Calculated properties

Task: estimate the r2SCAN+rVV10 result for Cs2PtTe (P-3m1).
Answer: net moment 0.00 μB/atom

Task: estimate the r2SCAN+U result for SrMnTc2O6 (R3).
Answer: net moment 0.50 μB/atom

Q: What does DFT (r2SCAN) give for Na4Mn3H2S6 (Cm)?
A: The net moment is 0.33 μB/atom.

Task: estimate the DFT (PBE) result for Heusler Cu2TiIn.
Answer: net moment 0.00 μB/atom

Q: What does DFT (r2SCAN) give for La2Pd2Cd (P4/mbm)?
A: The net moment is 0.00 μB/atom.

Task: estimate the r2SCAN+rVV10 result for strontium hafnium oxide (Pnma).
Answer: net moment 0.00 μB/atom

Task: estimate the DFT-LDA result for bismuth oxysulphide (I4/mmm).
Answer: net moment 0.00 μB/atom

Task: estimate the r2SCAN+rVV10 result for Fr2GeF6 (Fm-3m).
Answer: net moment 0.00 μB/atom